| Crystal | Theory | Remark | Unrelaxed work of separation [J/m²] | Spacing [Å] | Work function of the contact [eV] | Change of vacuum level on adding the sheet [eV] |
|---|---|---|---|---|---|---|
| single-layer PdSe₂ on a NbSe₂ electrode | r2SCAN+rVV10 | - | 0.306 | 3.096 | 5.785 | -0.351 |
| monolayer InSe on V(100) | r2SCAN+rVV10 | the sheet didn't stay whole | 5.061 | 1.523 | 3.888 | 1.279 |
| single-layer WSe₂ on a TaSe₂ electrode | r2SCAN+rVV10 | - | 0.306 | 3.442 | 5.621 | -0.316 |
| monolayer SnSe2 on ZrC(100) | r2SCAN+rVV10 | - | 0.902 | 2.839 | 4.109 | 0.932 |